DFT results

1. aluminum antimonide (110) covered by thallium: r2SCAN with HSE06 band edges (remark: this method failed a lab check: a barrier's change between two contacts on one III–V crystal; this method failed a lab check: a barrier's change between two nitrides or other such compounds on Si or Ge) electron barrier 1.17 eV, hole barrier 0.41 eV
2. tungsten (110) on top of zirconia (001) (tetragonal zirconia structure): r2SCAN+rVV10 with HSE06 band edges electron barrier 1.59 eV
3. tantalum (110) [Im-3m]/magnesium aluminate (110) [Fd-3m] interface: r2SCAN+rVV10 with HSE06 band edges (remark: this method failed a lab check: a barrier's change between two metals on one substrate) electron barrier 2.81 eV, hole barrier 4.46 eV
4. 6H-SiC (0001) covered by titanium disilicide: r2SCAN with HSE06 band edges (remark: this method failed its lab check) electron barrier 1.03 eV, hole barrier 1.88 eV
5. ThRh<sub>3</sub> (100) [Pm-3m]/BST50 (110) [I4mm] [perovskite (100)] interface: r2SCAN+rVV10 with HSE06 band edges (remark: this method failed a lab check: a barrier's change between two metals on one substrate) electron barrier 0.23 eV, hole barrier 3.07 eV
6. gallium nitride (10-10) covered by Hf<sub>2</sub>Ni: r2SCAN with HSE06 band edges (remark: this method failed its lab check) electron barrier 0.57 eV, hole barrier 2.59 eV
7. arsenic (0001) [R-3m]/silicon triboride (110) [Imma] interface: r2SCAN+rVV10 with HSE06 band edges (remark: this method failed a lab check: a barrier's change between two metals on one substrate) electron barrier 0.92 eV, hole barrier 1.27 eV
8. monolayer WSi2N4 on Ag(110): r2SCAN+rVV10 with HSE06 band edges (remark: this method failed a lab check: a barrier's change between two contacts, against spectra) electron barrier 0.525 eV, hole barrier 2.169 eV
9. I4/mcm TiSb2(110) on Pnna SnWO4(010): r2SCAN+rVV10 with HSE06 band edges (remark: this method failed a lab check: a barrier's change between two metals on one substrate) electron barrier 0.68 eV, hole barrier 1.10 eV
10. Pd<sub>3</sub>Te<sub>2</sub> (110) [Cmcm]/RbLuS<sub>2</sub> (0001) [R-3m] interface: r2SCAN+rVV10 with HSE06 band edges (remark: this method failed a lab check: a barrier's change between two metals on one substrate) electron barrier 2.99 eV, hole barrier 0.25 eV
11. Zn on InGaP2(110): r2SCAN with HSE06 band edges (remark: this method failed a lab check: a barrier's change between two contacts on one III–V crystal; this method failed a lab check: a barrier's change between two nitrides or other such compounds on Si or Ge) electron barrier 1.02 eV, hole barrier 0.71 eV
12. molybdenum dioxide (001) [P4<sub>2</sub>/mnm]/Cs<sub>2</sub>P<sub>3</sub> (001) [Fmmm] interface: r2SCAN+rVV10 with HSE06 band edges (remark: this method failed a lab check: a barrier's change between two metals on one substrate) electron barrier 1.32 eV, hole barrier 0.07 eV
13. SiGe (001) covered by tin triphosphide: r2SCAN with HSE06 band edges (remark: this method failed its lab check) electron barrier 0.43 eV, hole barrier 0.60 eV
14. gallium nitride/NbScO<sub>4</sub> interface: r2SCAN with hybrid band edges (remark: a learned potential made the glass; this method failed a lab check: barrier for electrons) electron barrier 1.151 eV
15. diamond (001) covered by cobalt distannide: r2SCAN with HSE06 band edges (remark: this method failed its lab check) electron barrier 4.48 eV, hole barrier 0.82 eV
16. iridium (001) on top of silicon nitride (10−10) (β-silicon nitride structure): r2SCAN+rVV10 with HSE06 band edges electron barrier 3.69 eV